Calculated properties

PBEsol run on KNaLi2Be4P4 in C2/m finished: calculated band gap = 1.18 eV
HSE06 run on SrZn2F6 in C2/m, (001) plane strained biaxially by +1.2% finished: calculated band gap = 6.88 eV
HSE06 run on Ba2LaNbO6 in C2/m, uniaxial strain ε = +1% along [100] finished: calculated band gap = 4.62 eV
r²SCAN run on SrCa3O4 in Pm-3m, ε_biax = +3% in the (001) plane, all other strains zero finished: calculated band gap = 3.79 eV
HSE06@PBE run on CaZn2P2 in P-3m1, (0001) plane strained biaxially by +1.5% finished: calculated band gap = 1.46 eV
HSE06 run on Fe3Ga in Immm, uniaxial strain ε = -1% along [010] finished: calculated band gap = 0.00 eV
optPBE-vdW run on Sr2CN2F2 in P-3m1, uniaxial strain ε = +1% along [1-100] finished: calculated band gap = 3.58 eV
HSE06 run on Sc2Mn2Ni3Rh in Fmmm (remark: doubtful: the cell isn't fully relaxed) finished: calculated band gap = 0.00 eV
r²SCAN run on ZnGa2STe2Se in P1, +1.6% biaxial strain in the (100) plane finished: calculated band gap = 1.28 eV
RS-DDH run on Rb2PdF2IBr in Pm finished: calculated band gap = 3.09 eV
PBEsol run on KAlSi in P-6m2, lattice parameters set to KGaSi values finished: calculated band gap = 0.20 eV
HSE06 run on C40 CrSi2 in P6222, at 10 GPa finished: calculated band gap = 1.25 eV; vs expt.: CrSi2 (C40, P6222) at ambient pressure: band gap 0.35 eV (single crystal)
LDA run on Be2ZnHgS4 in P-42m, (001) plane strained biaxially by +0.5% finished: calculated band gap = 1.83 eV
WC run on rock salt AlN, (001) plane strained biaxially by -0.5% finished: calculated band gap = 4.47 eV; vs expt.: unstrained AlN (hexagonal): band gap 6.2 eV (300 K, direct)
GW (G₀W₀@PBEsol) run on Mg3Zn2O5 in I4/mmm, at 3 GPa finished: calculated band gap = 4.20 eV
PBEsol run on Ta2NbC3 in P4/nmm finished: calculated band gap = 0.00 eV